crystal  symmetry  case  method  remark  computed Eg [eV]
CsYbI3  Pnma  -  HSE12  4f levels left out  5.23
Hg2SeTe(110) surface  Pmn2_1  d_slab = 12.0 Å  HSE  doubtful: the cells may differ in a second way, such as a distortion that only some of them made, so their differences needn't come from the stated change  1.78
Ca3Ag2Zn  P4/mmm  -  rev-vdW-DF2  -  0.00
BeZn3S4(100) surface  I-42m  d_slab = 10.5 Å  GGA-PBEsol  -  1.38
In2AsBi(110) surface  I-42d  d_slab = 9.2 Å  r²SCAN+D3(BJ)  -  0.75
Ag3CuAl2  -  film with its surfaces parallel to the (110) planes, roughly 9 angstroms thick, using the ordered phase's crystallographic axes  HSE  -  0.00
Cd4HgS4Te  Imm2  -  HSE  -  1.08
Pt4MgGa5  Cm  -  HSE  -  0.00
Au2SnSb  R-3m  -  HSE  -  0.00
Pd2AgCu3(101) surface  P4/mmm  d_slab = 8.5 Å  r²SCAN+rVV10+SOC  -  0.00
AuCu2(110) surface  I4/mmm  d_slab = 8.6 Å  HSE  -  0.00
Hf4TiC5  -  (100) film, about 7 Å thick ({310} on the underlying cubic axes), with Ge for the outermost C  HSE  -  0.00
Ti2AgAl3(11-20) surface  P3m1  d_slab = 7.3 Å  HSE  -  0.00
Pb2Sn6Se7S  Cm  -  r²SCANh  -  1.03
CaNiSi2  -  film with its surfaces parallel to the (11-20) planes, ~8 Å thick, indexed on the ordered crystal's axes, outermost Ca replaced by Sr  SG4  -  0.00
BaCu2In  R-3m  -  DFT-LDA  -  0.00